First-principles data

Crystal; Space group; System; Theory; Remark; Result
a-InGaZnO (In:Ga:Zn = 4:2:3); -; "In atom (with a share of the trapped electrons; neighbours O at 2.17, 2.25, 2.28 and 2.53 Å; nearest metal In at 3.10 Å; 3.25 Å from the defect) at an O vacancy (charge 0; the missing O was bonded to 2 In and 2 Zn; nearest metals In at 2.1 Å, Zn at 2.1 Å, Zn at 2.6 Å, In at 3.2 Å and In at 3.5 Å)"; HSE06 on r2SCAN geometries; "such values missed their lab check, which had only other elements; a learned potential made the glass; it may ionize in a larger cell; includes a lasting rearrangement of the glass"; "C_Q(¹¹⁵In) -293 MHz; EFG tensor asymmetry 0.48"
ionizing electron–Pt(CO)3(PH3) collision in the gas phase that yields the Pt(CO)2(PH3) cation, a neutral CO fragment and 2 free electrons; -; -; B2GP-PLYP-D3(BJ)//ωB97X-D3(BJ); not checked against measurements; thermodynamic threshold (T = 0 K) 8.63 eV
gas-phase silylation Ru(CH3)Cp(CO)2 + SiH4 → Ru(SiH3)(CH3)(CO)2 + CpH; -; -; transition-state theory with Eckart tunneling on ωB97M-V//ωB97X-D3(BJ); "not checked against measurements; part of the path wasn't followed, so the barrier may be higher"; "common logarithm of the limiting high-pressure reaction probability per collision at 100 °C -26.5; common logarithm of the limiting high-pressure reaction probability per collision at 200 °C -21.7; common logarithm of the limiting high-pressure reaction probability per collision at 300 °C -18.5; common logarithm of the limiting high-pressure reaction probability per collision at 400 °C -16.2"
Mo(110) + 8.0 F nm⁻² (terrace); -; etch step *MoOF2 + *F → MoOF3(g) (the Mo is an adatom, and takes F from the terrace), 1.12 nm² cell; r2SCAN+rVV10; the open-shell product is less sure; zero-point contribution to ΔE_rxn to the separated products -0.04 eV
free-standing HfO2 slab (parent phase: cubic Fm-3m, orientation: (111), cation layers: 2); -; bare; r2SCAN on r2SCAN+rVV10 geometries; not checked against measurements; "specific surface energy (mean of both faces) 1.1 J m-2; energy measured from that of the bulk P21/c monoclinic structure 958.9 meV per cation; energy of the parent bulk crystal relative to the bulk monoclinic (P21/c) phase 233.2 meV per cation; abs(E_vac(top face) − E_vac(bottom face)) 0.00 eV"
(100) silicon with a 2×1 dimer reconstruction and every dimer atom singly Cl-terminated; -; "etch step (*Si)2(*SiCl)SnCl + Cl2(g) → (*Si)(*SiCl)SnCl2 + *SiCl (Cl2 breaking the Sn-Si back bond; Sn in place of the reacting Si atom), 1.18 nm² cell"; HSE06-D3(BJ)//r2SCAN+rVV10 with a ωB97M-V cluster correction; "r2SCAN+rVV10 missed its lab check on barriers; a higher saddle may lie on the way; a lower path may exist"; "intrinsic activation barrier (referenced to the adsorbed reactants) 1.01 eV; TS energy relative to isolated reactants 0.84 eV; reverse activation energy 2.38 eV; overall energy barrier (largest rise from any state to a later one) 1.01 eV"
Mg-Ti co-doped wurtzite Al0.67Sc0.33N with 8.33% Mg and 8.33% Ti on the cation sites; -; stress-free, one quasi-random Al24Sc16Ti4Mg4N48 cell, single domain; r2SCAN; "the same calculation in r2SCAN+rVV10 missed its lab check; uncertain, as one strain is very soft"; "piezoelectric strain coefficient d31 -15.9 pm/V; piezoelectric strain coefficient d15 -1.6 pm/V"
AlN; P63mc, No. 186; periodically ordered alloy containing 1 Ca_Al per 8 Al lattice sites, wurtzite structure, neutral Al7CaN8 cell of symmetry Cm, in shear on (10-10) along [-12-10], other stresses relaxed; r2SCAN; "not checked against measurements; the cell distorts with no load, and only one orientation of that was followed; earlier instabilities weren't tested"; "ideal shear strength τ_max (first peak of true stress vs. strain) 12.1 GPa; γ_eng at τ_peak 21 %; change in ideal shear strength relative to the pure host -39.1 %"
a-InGaZnO4; -; "O atom (bonded to 1 In, 2 Ga and 1 Zn; to 1 In, 1 Ga and 1 Zn without the defect; 3.83 Å from the defect) at interstitial H (charge -1; as a hydroxyl; nearest metals Ga at 2.4 Å, Zn at 2.7 Å, In at 2.7 Å, Ga at 2.9 Å and Ga at 3.0 Å)"; HSE06 on r2SCAN geometries; "such values missed their lab check; a learned potential made the glass; metals trap two of the electrons, and in HSE06 such forms are almost never as stable as charge +1; includes a lasting rearrangement of the glass; the sign means little, as η is near 1"; ¹⁷O quadrupole coupling C_Q (eQV_zz/h) 1.75 MHz
clean (0001) surface of ruthenium; -; "RuO4 adsorbed on a full inhibitor layer of trimethoxy(propyl)silane (bound by Si(nPr)(OMe)3 → SiC6H15O3* + ½ H2; 1.9 per nm²), less one molecule per cell,, 1.57 nm² cell"; r2SCAN+rVV10; not checked against measurements; energy change on adsorption of the intact molecule (negative if bound) -4.78 eV
LaPtAl; Pnma; r2SCAN structure, axes b < a < c; LAK; -; v_F (Fermi-surface average) 4.38 ×10⁵ m/s
clean, distorted cubic TaN(100) surface; -; "surface Ta atom (bonded to 5 N, and to O of the adsorbate; 0.5 Å below the adsorbate-free surface's top heavy atom) beside reacted H2O (split into OH (on Ta) and H (on N)), coverage 0.65 per nm²"; r2SCAN+rVV10; "the thin slab distorts; the surface is metastable, as it has a lower form; other products may be lower"; "d_min(Ta–N) 2.17 Å; length of the longest tantalum–nitrogen bond 2.31 Å; d(Ta–O_ads) 1.93 Å"
SiO2 in a low-density amorphous state; -; one CO2 molecule, at one cell's bottleneck, in a ring of 9 Si and 9 O atoms, centred 2.83 Å from the nearest atom of the undisturbed glass, closest contact C to O 2.89 Å; transition-state theory on r2SCAN+rVV10; "not checked against measurements; the glass is a bond-switching model; uncertain by an order of magnitude or more; a real film may be far more permeable"; "log10 P at 200 °C for that cell (dilute-gas permeability P in mol/(m·s·Pa)) -12.8; log10 P at 400 °C for that cell (dilute-gas permeability P in mol/(m·s·Pa)) -13.4; log10 P at 900 °C for that cell (dilute-gas permeability P in mol/(m·s·Pa)) -13.9"
perovskite-phase SrSnO3; -; (001) film at -2% biaxial strain, space group P21/m, pseudocubic axes a ≤ b, single domain at 0 K and fixed strain; r2SCAN+rVV10 with PBEsol's Born charges and ε∞; not checked against measurements; "smallest principal static dielectric constant ε_s,min 13.5; middle eigenvalue of the static dielectric tensor 14.6; largest eigenvalue of the static dielectric tensor 18.8"
alpha-Al2O3; -; ruthenium substituting for aluminum; r2SCAN; -; "QTAIM charge of the Ru atom with the defect in the +2 charge state 2.17 e; QTAIM charge of the Ru atom with the defect in the +1 charge state 1.88 e; QTAIM charge of the Ru atom with the defect in the 0 charge state 1.50 e; QTAIM charge of the Ru atom with the defect in the -1 charge state 1.02 e; QTAIM charge of the Ru atom with the defect in the -5 charge state -1.52 e"
SiC; P63mc, No. 186; (4,1) SF on the (0001) plane, 4H polytype, Zhdanov numbers counted towards the Si face, repeated every 53 Å; r2SCAN; not checked against measurements; "calculated narrowing of the energy gap E_g 0.432 eV; ΔE_v relative to the perfect crystal 0.000 eV; E_CBM − E_CBM(perfect crystal) -0.432 eV"
TiN(100) (clean surface); -; hydridodimethylaluminium adsorbed, 1.16 nm² cell; r2SCAN+rVV10; -; "nearest-neighbor distance from the molecule's Al to surface N 1.91 Å; nearest-neighbor distance from the molecule's H to surface Ti 1.95 Å; maximum relative elongation of the molecule's Al–H bonds on adsorption 6 %; q_Bader of the adsorbed molecule 0.07 e"
bare Al(111) following hydrogen adsorption, 14.5 × 10¹⁴ cm⁻² H added; -; removal of one surface atom as AlH3(g), 0.83 nm² cell; r2SCAN+rVV10; "not checked against measurements; a rebuilt layer, which a real surface needn't reach; an upper bound"; energy required for removal at the least strongly held site found, any ligands being taken from the surface 1.42 eV
(211) twin boundary in rutile TiO2; -; -; PBEsol; "not checked against measurements; may depend on the cell's size"; interfacial energy of the grain boundary 0.601 J m-2
gas-phase reaction B(OiPr)3 → B(OiPr)2 + OiPr; -; -; a collision-limit estimate on PBE0-D3(BJ); not checked against measurements; "log10 of an upper bound on the high-pressure rate constant in s⁻¹ at 200 °C -38.7; log10 of an upper bound on the high-pressure rate constant in s⁻¹ at 300 °C -28.2; log10 of an upper bound on the high-pressure rate constant in s⁻¹ at 400 °C -20.8"
rhombohedral Bi2Te3; R-3m, No. 166; chromium interstitial; r2SCAN+rVV10 with HSE06 band edges; "a lower state may be missing; spin-orbit coupling matters here, and is left out; less sure for a partly filled d or f shell; this method missed its lab check"; "(2+/+) defect level above the top of the valence band 0.43 eV; (2+/+) defect level below the bottom of the conduction band 0.41 eV"
gas-phase silyl group transfer between MoOCl4 and Si2Cl6 producing MoO(SiCl3)Cl3 and SiCl4; -; -; transition-state theory with Eckart tunneling on PW6B95-D3(BJ)//ωB97X-D3(BJ); not checked against measurements; "log10 k_HPL at 100 °C (k in cm³/molecule/s) -39.4; log10 k_HPL at 200 °C (k in cm³/molecule/s) -34.4; log10 k_HPL at 300 °C (k in cm³/molecule/s) -31.1; log10 k_HPL at 400 °C (k in cm³/molecule/s) -28.8"
F_O in amorphous In-Ga-Zn-O (In:Ga:Zn = 2:2:1); -; at an O site originally bonded to Ga at 1.93 Å, In at 2.09 Å, Zn at 2.15 Å, In at 2.15 Å, Fermi level at the conduction band minimum, against ½F2 and ½O2; r2SCAN; "a learned potential made the glass; not checked against measurements; one site in one model; includes a lasting rearrangement of the glass"; E_f (q = -1) 0.57 eV
an isolated pair of neutral Ge and Y atoms; -; lowest electronic state found, relative to the separate atoms; scalar-relativistic PBE0; not checked against measurements; "interaction energy ΔE_int at 0.7 Å 605.4 eV; interaction energy ΔE_int at 0.8 Å 361.9 eV; interaction energy ΔE_int at 0.9 Å 228.6 eV; interaction energy ΔE_int at 1 Å 149.1 eV; interaction energy ΔE_int at 1.1 Å 98.49 eV; interaction energy ΔE_int at 1.2 Å 65.22 eV"
gas-phase ion-pair formation e⁻ + W(CO)5(CNMe) → W(CO)4(CNMe)⁻ + CO⁺ + e⁻; -; CNMe: methyl isocyanide; ωB97M-V//ωB97X-D3(BJ); not checked against measurements; thermodynamic threshold (T = 0 K) 14.51 eV
a-InGaZnO (In:Ga:Zn = 3:1:1); -; O atom (neighbours Ga at 1.87 Å (which has 4 O), Zn at 1.99 Å (4 O), In at 2.14 Å (6 O), In at 2.54 Å (6 O)), defect-free, quenched sample 3, 1 eV broadening, energy scale calibrated to ZnO's measured peak; r2SCAN with a full core hole; "such values missed their lab check; a learned potential made the glass"; "onset energy of the oxygen K-edge NEXAFS spectrum at the 0.25 Mb level 532.16 eV; center of mass of the O K-edge XAS spectrum between 528 and 548 eV 538.63 eV; energy of the 1st of 3 peaks in the oxygen K-edge X-ray absorption spectrum 534.0 eV; O K-edge XAS peak position (peak 2 of 3) 538.6 eV; O K-edge XANES peak position (peak 3 of 3) 542.3 eV"
CH2CO* + O* -> CHCO* + OH* on W (110); -; -; RPBE//rev-vdW-DF2; not checked against measurements; reaction energy for separately adsorbed reactants and products 0.53 eV
gas-phase reaction cyclo[C(CH(CH3)2)CH2CH2CH(CH3)CH2CH] → cyclo[C(CH(CH3)2)CHCH2CH(CH3)CHCH] + H2; -; -; ωB97M(2)//PBE0-D3(BJ); the same calculation in ωB97M-V missed its lab check on main-group barriers; Eyring activation enthalpy at 298 K (single step) 264.3 kJ/mol
rutile TiO2 codoped with 1 Al_Ti and 1 Sb_Ti per 8 f.u.; -; lowest arrangement found, stress-free, space group Imm2, the ideal rutile cell's axes a ≤ b; PBEsol on r2SCAN+rVV10 geometries; not checked against measurements; "mean Z*_aa(Al) 3.61 e; bb component of the Born effective charge tensor averaged over Al sites 3.61 e; average Born effective charge of Al along the c axis 3.84 e; mean Z*_aa(O) -2.75 e; bb component of the Born effective charge tensor averaged over O sites -2.75 e; average Born effective charge of O along the c axis -3.22 e"
2H-WSe2; P63/mmc, No. 194; manganese substituting for tungsten; r2SCAN+rVV10; this charge state isn't settled; QTAIM charge of the Mn atom with the defect in the +1 charge state 0.78 e
HfZrO4; Pc; Ga on Hf's site, polar orthorhombic phase, Hf and Zr in alternate (001) planes, charge -1, atom: O with 1 Ga at 2.10 Å, 2 Zr at 2.11 to 2.26 Å and 1 Hf at 2.29 Å, 2.1 Å from the defect; r2SCAN; -; "ground-state q_Bader(O) -1.34 e; Δq_Bader(O) relative to the pristine bulk 0.01 e"
the gas-phase reaction SnMe3(NEtMe) → SnMe3(NHMe) + C2H4; -; -; PBE0-D3(BJ); -; "imaginary frequency of the transition state (absolute value) 1124 cm-1; length of the C-H bond being cleaved at the first-order saddle point 1.674 Å; length of the N-C bond being cleaved at the first-order saddle point 1.545 Å; interatomic distance between nitrogen and hydrogen in the transition state, for the bond that forms 1.161 Å"